Crystal & Space group & Case & Theory & Remark & Result \\
\hline
CsK2Br3 & P-3m1 & Cl substituting for Br (next to 6 K), 1 in 12 & vdW-DF-cx & doubtful: it includes the strain energy of another functional's geometry & substitution energy -0.24 eV \\
YRh2Zn4 & P42/mnm & - & PET-OMat-S (machine-learned potential) & - & shear modulus (Hill average) 19.69 GPa; Young's modulus (Hill average) 55.61 GPa; elastic constant C11 116.1 GPa; elastic constant C12 94.00 GPa; elastic constant C13 97.53 GPa; elastic constant C33 147.6 GPa \\
Al3 Co1 Ni1 Rh1 & P3m1, No. 156 & (11$\bar{2}$0) face, 4.1 Å film & HSE06 & doubtful & work function 4.76 eV \\
Cr1 Se4 Te2 W2 & P3m1, No. 156 & neutral Se vacancy defect (site 3 of 4), 36-atom cell, from the pure elements & r2SCAN+rVV10 & doubtful & formation energy 2.66 eV \\
Mo2 Re1 Se8 W1 & Pm, No. 6 & sheet, 2 layers & rev-vdW-DF2 & - & density of states within about 0.2 eV of the Fermi level 0.493 states/eV per atom \\
4H(a)-TaSe$_2$ & - & Cl on the Se site (site 1 of 4), 1 in 24 & r2SCAN+D3(BJ) & - & substitution energy -0.86 eV \\
Pd1 Sn1 & P6$_3$/mmc, No. 194 & (10$\bar{1}$0) face, 3.5 Å film & N12 & - & density of states within about 0.2 eV of the Fermi level 0.586 states/eV per atom \\
Ge2 Sn1 & Pmm2, No. 25 & Bi on the Sn site (site 2 of 4), 1 in 8 & r2SCAN+SOC & - & density of states within about 0.4 eV of the Fermi level 0.197 states/eV per atom \\
Al1 Cu1 Se1 Te1 & Cc, No. 9 & (010) face, 8.2 Å film & HISS & - & electron affinity 3.54 eV \\
Y2ScGaN4 & C2/m & (010) surface, 8.1 Å film & PBEsol & - & theoretical smallest direct gap 0.874 eV \\
Ba3FeNb2O9 & P-3m1 & Ti substituting for Nb, 1 in 6 & HSE06 & - & density of states within about 0.4 eV of the Fermi level 0.080 states/eV per atom; spin polarisation near the Fermi level -100 %; net spin moment of the cell 13 μB; largest spin moment on one atom 3.869 μB \\
Al1 Ni4 & Imma, No. 74 & (100) face, 7.6 Å film & PBEsol & - & surface energy 2.35 J/m2 \\
Pd6Cu5Ge & - & (010) film, about 13 Å thick (on the ordered crystal's own axes), with Pt for the outermost Cu & LDA & - & density of states within about 0.2 eV of the Fermi level 0.556 states/eV per atom \\
Au1 In1 Sn1 & F$\bar{4}$3m, No. 216 & (110) face, 9.3 Å film & PBEsol & - & surface energy 0.60 J/m2 \\
rock-salt TiN & Fm-3m & Ba substituting for Ti, 1 in 27 & PBEsol & - & substitution energy 8.78 eV \\
Ti2ZrMoC4 & R3m & - & OFR2 & - & density of states within about 0.4 eV of the Fermi level 0.286 states/eV per atom \\
As1 Co1 Te1 & P2$_1$3, No. 198 & - & HISS & - & theoretical smallest direct gap 1.423 eV \\
Cu1 Sn4 Ti1 & P4/mcc, No. 124 & (101) face, 8.4 Å film & PBEsol & - & surface energy 0.78 J/m2 \\
Mn1 Ti2 Zr1 & P4/mmm, No. 123 & - & PBEsol & - & lowest optical phonon at the zone centre (negative if imaginary) 113.7 cm⁻¹ \\
Hf1 Mo1 Zn1 Zr1 & P4mm, No. 99 & - & PBEsol & - & elastic constant C13 96.31 GPa; elastic constant C33 164.2 GPa; elastic constant C44 37.90 GPa; Poisson's ratio (Hill average) 0.347; longitudinal speed of sound in a polycrystal 4.380 km/s; transverse speed of sound in a polycrystal 2.118 km/s \\
Ca3SeTe2 & P-3m1 & - & HSE06 & - & electron effective mass 0.35 m_e \\
Ag3 Pt1 & I4/mmm, No. 139 & Au on the Ag site (site 1 of 2), 1 in 24 & r2SCAN+D3(BJ)-ATM & - & density of states within about 0.4 eV of the Fermi level 0.268 states/eV per atom \\
In5Ga2P3Sb4 & Cm & neutral In interstitial, 42-atom cell, from the pure elements & r2SCAN+D3(BJ) & - & formation energy 1.11 eV \\
Mn4AlC2As & P-6m2 & (11-20) surface, 4.4 Å film & HSE06 & - & theoretical band gap 0.00 eV \\